Computed values

When Hf3Zr2CN4 (I4mm, No. 107) is calculated with PET-OMat-S (machine-learned potential) (remark: without LO-TO splitting), the maximum zone-center phonon frequency (no LO-TO splitting) is 573 cm^-1.

We ran r2SCAN+D3(BJ) on Ge incorporated on the In sublattice (site 2 of 2) in monoclinic indium vanadate (C2/m, No. 12) (site fraction 1/4) and found that its net spin magnetisation per cell is 1 Bohr magnetons and its largest single-site spin moment (m_max) is 0.352 Bohr magnetons.

We ran HSEsol on a neutral missing Mg atom in eitelite Na2MgC2O6 (calculated in a cell of 44 atoms) and found that its calculated maximum bandgap in the neighbourhood of the Fermi energy is 5.904 eV, its calculated energy gap between occupied and unoccupied states is 0.066 eV, its net spin magnetisation per cell is 2 Bohr magnetons and its largest single-site spin moment (m_max) is 0.144 Bohr magnetons.

We ran DFT (LDA) on Ca4IrPt (C2/c) and found that its DOS within ~0.4 eV of E_F is 0.425 states/eV per atom.

When a neutral missing Hf atom in ScHfPtPd (F-43m, No. 216) (32-atom supercell, referenced to the pure elements) is calculated with DFT-r2SCAN (remark: doubtful), the defect formation enthalpy ΔH_f is 0.62 eV.

When a neutral missing Rb atom in Cs3RbCu2P2 (Pm, No. 6) (calculated in a cell of 32 atoms) is calculated with r2SCAN+D4 (remark: doubtful: the moment doesn't fit the electron count, so bands are partly filled on this k-mesh), the net spin magnetisation per cell is 0.841 Bohr magnetons and the largest single-site spin moment (m_max) is 0.047 Bohr magnetons.

When Pd substituting for Sn in delta-AuSn (P63/mmc) (25% Pd) is calculated with r2SCAN+SOC, the DOS within ~0.4 eV of E_F is 0.452 states/eV per atom.

We ran PBEsol+SOC on Sn incorporated on the Mo sublattice in 2H-molybdenum diselenide (P63/mmc, No. 194) (site fraction 1/8) (remark: doubtful: the moment doesn't fit the electron count, so bands are partly filled on this k-mesh) and found that its net spin magnetisation per cell is 1.234 Bohr magnetons, its largest single-site spin moment (m_max) is 0.257 Bohr magnetons and its maximum absolute local orbital moment is 0.022 Bohr magnetons.

We ran DFT-HSE06 on Rb2CuAuI2Br4 (Fmmm, No. 69) and found that its theoretical density is 4.590 g/cc, its average distance from each atom to its closest neighbor is 2.752 Å, its a is 11.07 Å, its b-axis length is 11.49 Å, its lattice parameter c is 11.43 Å and its average nearest-neighbor distance for iodine atoms is 2.653 Å.

When the (001) surface of RhGa4 (P-421c) (9.7 Å film) is calculated with SCAN (remark: doubtful: it includes the strain energy of another functional's geometry), the surface energy is 1.12 J m-2.

When Li3TaSSe3 (R3m, No. 160) is calculated with DD-r2SCANH, the calculated maximum bandgap in the neighbourhood of the Fermi energy is 4.991 eV and the calculated energy gap between occupied and unoccupied states is 4.991 eV.

We ran r2SCAN+SOC on the Ni4Au2Si7(001) surface (C2/m, No. 12) (t_film = 14.9 Å) (remark: doubtful: it includes the strain energy of another functional's geometry) and found that its surface energy is 1.95 J m-2.

When Y2ZnAl (Fm-3m, No. 225) is calculated with DFT-r2SCAN, the DOS within ~0.4 eV of E_F is 0.568 states/eV per atom.

We ran WC on the SrLaAuGe(110) surface (F-43m, No. 216) (t_film = 7.9 Å) and found that its electron work function is 2.62 eV.

We ran r2SCAN+SOC on the (010) surface of IrTe5 (C2/m) (10.2 Å film) (remark: doubtful: it includes the strain energy of another functional's geometry) and found that its surface energy is 0.55 J m-2.

We ran DFT-r2SCAN on the Y2VAsO8(100) surface (I-4m2, No. 119) (t_film = 7.1 Å) and found that its electron affinity (EA) is 3.95 eV.